Simulation summary

Au(111) with adsorbed CO and no other surface species or termination layer, adsorbed without dissociation, 0.86/nm² by vdW-DF2 (remark: the same calculation in r2SCAN+rVV10 missed its lab check; the real surface's reconstruction is left out) → electronic adsorption energy ΔE_ads, exothermic negative -0.15 eV
gas-phase oxidative addition MoCp2 + N2H4 → Mo(NH2)2Cp2 by PW6B95-D3(BJ)//ωB97X-D3(BJ) (remark: the same calculation in ωB97M-V missed its lab check on transition metals' reaction enthalpies) → ΔH of reaction at 298 K -167.2 kJ/mol
Zr interstitial in a-HfO2, most stable site in each amorphous cell, cell-averaged by r2SCAN (remark: not checked against measurements; a learned potential made the glass; charge or spin leaves the guest in some cells; a charge between them is left out, as it didn't stay on the guest) → (+1/+3) level relative to the valence band maximum 3.38 eV
(10-10) surface of AlN with one NH2 group bound to each outermost aluminum atom and one hydrogen atom to each outermost nitrogen atom, Ti atom (bonded to 4 Cl, and to 2 N of the surface) of intact adsorbed TiCl4, coverage = 1.08/nm2 by r2SCAN on r2SCAN+rVV10 geometries (remark: less sure, as electrons probably drifted into a level that the hole pulls down) → q_Bader(Ti) with the core hole (hole charge included) 1.80 e, Bader electrons gained by the adsorbate upon core-hole creation (overestimates the charge transfer) 0.54
o-hafnia in Pca21, #29, substitutional Zr on the Hf site adjacent to substitutional F on the O site (Zr(Hf)–F(O)), charge 0, spin 1/2, on the O site with 3 Hf at a mean 2.10 Å, about C1 symmetry, nucleus: Hf with 7 O at 2.05 to 2.23 Å, 3.38 Å from the atom with the most spin by HSE06 (remark: hardly checked against measurements for such a metal; the electron may be partly the host's own; the isotropic part lacks core polarization) → ¹⁷⁷Hf principal hyperfine coupling constant (smallest in magnitude) 23.5 MHz, ¹⁷⁷Hf HFC principal value A_ii (second largest in magnitude) 25.6 MHz, ¹⁷⁷Hf principal hyperfine coupling constant (largest in magnitude) 26.1 MHz
reaction NiCp(NO)* → Ni(cyclo[CCHCHCHCH])(NO)* + H* on Ni/Si-terminated NiSi(111) precovered with 2.6 H per nm², cell cross-section 1.16 nm^2 by r2SCAN+rVV10//rev-vdW-DF2 (remark: the same calculation in rev-vdW-DF2 missed its lab check on clean surfaces' barriers; the layer rearranges into a higher form than its reference, and a lower one may exist) → transition-state energy relative to the adsorbed reactant 1.69 eV, transition-state energy relative to the gas-phase reactant -1.15 eV, change in transition-state energy from the clean surface, with both energies relative to the gas 0.43 eV
B diffusion along the coincidence interface of W(110) with N-terminated TiN(111), domain-matched at 14:13 surface unit cells, 0.8° twist, TiN carrying strains of 0.8% and -2.2% by RPBE (remark: the same calculation in r2SCAN missed its lab check; an idealized interface) → energy barrier for interstitial boron migration parallel to [-111] 2.66 eV, energy barrier for interstitial boron migration parallel to [1-12] 2.66 eV
WOCl4* → WCl4* + O* on H-precovered, Si-terminated tetragonal WSi2(112) (7.2 H/nm²), cell cross-section 1.24 nm^2 by optB88-vdW//rev-vdW-DF2 (remark: the same calculation in rev-vdW-DF2 missed its lab check on clean surfaces' barriers; the layer rearranges into a higher form than its reference, and a lower one may exist; any barrier to entering the layer is left out; DFT didn't follow the whole path) → transition-state energy relative to the gas-phase reactant -0.25 eV